Computed values

PBEsol ΔSCF on r²SCAN+rVV10 geometries predicts that an O atom (in a molecule with no bond to the surface; bonded to H and S; donating an H bond to O) of intact adsorbed MeSO3H on SiO2(101) (α-cristobalite, OSiMe3: 2.4 nm⁻², OH: 2.4 nm⁻²) (adsorbate coverage of 0.61 per nm²) (remark: its lab check passed, but had no case like this; one of several forms of this termination) has a core-level O 1s binding energy (from the vacuum level of the adsorbate-free surface, calibrated to one measured line) of 538.41 eV and a core-level O 1s binding-energy shift (relative to the substrate's own line) of 1.18 eV.
PBEsol ΔSCF on r²SCAN+rVV10 geometries gives a surface O atom (bonded to 3 Hf, and to Hf of the adsorbate; 1.4 Å below the adsorbate-free surface's top heavy atom) beside the adsorbed product of the step O-HfBr3* + H2O → O-HfBr2(OH)* + HBr (earlier: HfBr4 binds at O-H and loses Br as HBr) on (-111)-oriented monoclinic HfO2 after surface hydroxylation (2.3 × 10¹⁴ terminal and 2.3 × 10¹⁴ bridging OH groups/cm²) (adsorbate coverage of 0.76 per nm²) (remark: its lab check passed, but had no case like this; the product may have lower forms) a core-level O 1s binding energy (from the vacuum level of the adsorbate-free surface, calibrated to one measured line) of 535.23 eV and a core-level O 1s binding-energy shift (relative to the substrate's own line) of -0.12 eV.